Simulation summary

r2SCAN run on Zr2NiRhCu2In2 [#115] finished: plasma frequency = 3.41 eV, rms Fermi velocity = 3.44 ×10⁵ m/s, resistivity times mean free path = 15.4 ×10⁻¹⁶ Ω m², lowest plasma frequency = 3.36 eV, highest plasma frequency = 3.52 eV, resistivity times mean free path along best axis = 15.4 ×10⁻¹⁶ Ω m²
r2SCAN run on TaNi4Ir [#216] finished: plasma frequency = 3.40 eV, rms Fermi velocity = 3.00 ×10⁵ m/s, resistivity times mean free path = 14.4 ×10⁻¹⁶ Ω m², spin polarisation of current = 28 %
r2SCAN run on Ba2Pt4Ge3As [P-4m2] finished: plasma frequency = 4.21 eV, rms Fermi velocity = 5.50 ×10⁵ m/s, resistivity times mean free path = 16.2 ×10⁻¹⁶ Ω m², lowest plasma frequency = 1.98 eV, highest plasma frequency = 4.96 eV, resistivity times mean free path along best axis = 11.4 ×10⁻¹⁶ Ω m²
r2SCAN run on Ag12GaSn3 [#123] finished: plasma frequency = 7.22 eV, rms Fermi velocity = 11.0 ×10⁵ m/s, resistivity times mean free path = 10.7 ×10⁻¹⁶ Ω m², lowest plasma frequency = 6.54 eV, highest plasma frequency = 7.54 eV, resistivity times mean free path along best axis = 9.95 ×10⁻¹⁶ Ω m²
r2SCAN+rVV10 run on La3ZrAs4 [Cmmm] finished: plasma frequency = 3.44 eV, rms Fermi velocity = 6.75 ×10⁵ m/s, resistivity times mean free path = 28.3 ×10⁻¹⁶ Ω m², lowest plasma frequency = 3.36 eV, highest plasma frequency = 3.52 eV, resistivity times mean free path along best axis = 27.4 ×10⁻¹⁶ Ω m²
r2SCAN run on Ta4Nb2Au3C3 [#15] finished: plasma frequency = 5.05 eV, rms Fermi velocity = 5.48 ×10⁵ m/s, resistivity times mean free path = 11.1 ×10⁻¹⁶ Ω m², lowest plasma frequency = 4.46 eV, highest plasma frequency = 5.33 eV, resistivity times mean free path along best axis = 9.91 ×10⁻¹⁶ Ω m²
r2SCAN run on La2Ni4GaP3 [#115] finished: plasma frequency = 3.86 eV, rms Fermi velocity = 4.25 ×10⁵ m/s, resistivity times mean free path = 14.8 ×10⁻¹⁶ Ω m², lowest plasma frequency = 2.88 eV, highest plasma frequency = 4.27 eV, resistivity times mean free path along best axis = 12.0 ×10⁻¹⁶ Ω m²
r2SCAN run on BaPtZn2 [#166] finished: plasma frequency = 4.77 eV, rms Fermi velocity = 6.88 ×10⁵ m/s, resistivity times mean free path = 17.0 ×10⁻¹⁶ Ω m², lowest plasma frequency = 2.38 eV, highest plasma frequency = 5.60 eV, resistivity times mean free path along best axis = 13.0 ×10⁻¹⁶ Ω m²
r2SCAN run on CaLaY2S4 [#10] finished: plasma frequency = 4.55 eV, rms Fermi velocity = 6.80 ×10⁵ m/s, resistivity times mean free path = 17.0 ×10⁻¹⁶ Ω m², lowest plasma frequency = 4.36 eV, highest plasma frequency = 4.86 eV, resistivity times mean free path along best axis = 15.4 ×10⁻¹⁶ Ω m²
r2SCAN run on Ti2Ta3Rh [#12] finished: plasma frequency = 3.79 eV, rms Fermi velocity = 3.10 ×10⁵ m/s, resistivity times mean free path = 11.5 ×10⁻¹⁶ Ω m², lowest plasma frequency = 2.59 eV, highest plasma frequency = 5.10 eV, resistivity times mean free path along best axis = 6.59 ×10⁻¹⁶ Ω m²
r2SCAN run on Hf2TiNi3PdAs4 [#6] finished: plasma frequency = 0.97 eV, rms Fermi velocity = 2.06 ×10⁵ m/s, resistivity times mean free path = 121 ×10⁻¹⁶ Ω m², lowest plasma frequency = 0.76 eV, highest plasma frequency = 1.11 eV, resistivity times mean free path along best axis = 95.2 ×10⁻¹⁶ Ω m²
r2SCAN+rVV10 run on SrCrC [#129] finished: plasma frequency = 2.18 eV, rms Fermi velocity = 3.09 ×10⁵ m/s, resistivity times mean free path = 33.4 ×10⁻¹⁶ Ω m², lowest plasma frequency = 0.68 eV, highest plasma frequency = 2.63 eV, resistivity times mean free path along best axis = 23.4 ×10⁻¹⁶ Ω m²
r2SCAN run on Pd3PtCu6 [P21/m] finished: plasma frequency = 4.98 eV, rms Fermi velocity = 7.22 ×10⁵ m/s, resistivity times mean free path = 15.0 ×10⁻¹⁶ Ω m², lowest plasma frequency = 4.83 eV, highest plasma frequency = 5.22 eV, resistivity times mean free path along best axis = 13.9 ×10⁻¹⁶ Ω m²
r2SCAN run on Pd2Au5Zn5 [#12] finished: plasma frequency = 6.75 eV, rms Fermi velocity = 10.3 ×10⁵ m/s, resistivity times mean free path = 11.7 ×10⁻¹⁶ Ω m², lowest plasma frequency = 5.99 eV, highest plasma frequency = 7.59 eV, resistivity times mean free path along best axis = 9.49 ×10⁻¹⁶ Ω m²
r2SCAN run on LuNi4Cd [#216] finished: plasma frequency = 3.82 eV, rms Fermi velocity = 3.42 ×10⁵ m/s, resistivity times mean free path = 12.0 ×10⁻¹⁶ Ω m²
r2SCAN run on Sc2Rh3Sn [#164] finished: plasma frequency = 3.18 eV, rms Fermi velocity = 3.34 ×10⁵ m/s, resistivity times mean free path = 17.8 ×10⁻¹⁶ Ω m², lowest plasma frequency = 3.14 eV, highest plasma frequency = 3.20 eV, resistivity times mean free path along best axis = 17.6 ×10⁻¹⁶ Ω m²